DFT results

r2SCAN run on monoclinic Nb6C5 finished: average DOS within approximately ±0.4 eV of the Fermi level = 0.324 states/eV per atom